| formula | system | functional | remark | result |
|---|---|---|---|---|
| (CH3)2NNH2 adsorbed on Ru(0001) precovered with 5.9 Cl per nm² | 1.02 nm² cell | r²SCAN+rVV10//rev-vdW-DF2 | the same calculation in rev-vdW-DF2 missed its lab check on clean surfaces | chemisorption or physisorption energy (negative if bound) -1.63 eV; shift in adsorption energy vs. the clean surface (positive if weaker) 0.44 eV |
| H$_2$O adsorbed on a (211) rhodium surface already carrying 1.7 acetylacetonate groups per square nanometer | 1.78 nm² cell, acac: acetylacetonate | RPBE//rev-vdW-DF2 | the same calculation in rev-vdW-DF2 missed its lab check on clean surfaces | chemisorption or physisorption energy (negative if bound) -0.40 eV |
| Si$_2$H$_6$* on NiSi(010) (Ni/Si termination, cell with b < a < c) | - | RPBE//rev-vdW-DF2 | the same calculation in rev-vdW-DF2 missed its lab check; an adsorbate has partly split | chemisorption or physisorption energy (negative if bound) -0.55 eV; formation energy relative to SiH$_4$(g) and H$_2$(g) -0.43 eV |
| MoOCl$_4$ adsorbed on the Mo(321) surface precovered with 7.2 × 10^14 CO/cm² | surface cell area 1.11 nm² | rev-vdW-DF2 | this method missed its lab check on clean surfaces; the layer rearranges into a higher form than its reference, and a lower one may exist; it may split as it lands | chemisorption or physisorption energy (negative if bound) -4.49 eV; shift in adsorption energy vs. the clean surface (positive if weaker) 2.38 eV |